a free-standing (100) film of 6 cation layers cut from polar orthorhombic (Pca21) Hf0.5Zr0.5O2, polar axis c, Hf and Zr in alternate planes, 1×2 cell, bare, doped with 2 N for O and 1 O vacancy per 51 Å² cell, dopants in the middle layers | one-shot HSE06 on r2SCAN+rVV10 orbitals and geometries (remark: not checked against measurements; the doped film is only metastable; the k-mesh can miss a band edge) | ionisation energy (face with the higher vacuum level before doping): 7.72 eV | ionisation energy (face with the lower vacuum level before doping): 7.74 eV | electron affinity (face with the higher vacuum level before doping): 3.09 eV | electron affinity (face with the lower vacuum level before doping): 3.12 eV | calculated band gap (counting any surface states): 4.63 eV
freestanding (100)-oriented rutile GeO2 (P42/mnm) film 2 cation layers thick, without adsorbed species | r2SCAN+rVV10 (remark: not checked against measurements; the film left that phase as it relaxed, and what it became depends on the search; the k-mesh can miss a band edge) | ionisation energy (mean of both faces): 8.25 eV | electron affinity (mean of both faces): 4.44 eV | calculated band gap (counting any surface states): 3.82 eV
a free-standing (-101) film of 8 cation layers cut from monoclinic (P21/c) ZrO2, with 2 × (O replaced by 2 F) on each face per 35 Å² cell | one-shot HSE06 on r2SCAN+rVV10 orbitals and geometries (remark: not checked against measurements; the k-mesh can miss a band edge) | ionisation energy (mean of both faces): 9.37 eV | electron affinity (mean of both faces): 3.87 eV | calculated band gap (counting any surface states): 5.49 eV
free-standing (100) slab of polar orthorhombic (Pca21) ZrO2 with 6 cation layers, polar c direction, nothing adsorbed, each 51 Å² 1×2 cell with 1 O vacancy and 2 Al in place of Zr, Al in the top cation plane | one-shot HSE06 on r2SCAN+rVV10 orbitals and geometries (remark: not checked against measurements; the k-mesh can miss a band edge) | ionisation energy (face near the dopants): 8.71 eV | ionisation energy (far face): 8.18 eV | electron affinity (face near the dopants): 3.64 eV | electron affinity (far face): 3.12 eV | calculated band gap (counting any surface states): 5.06 eV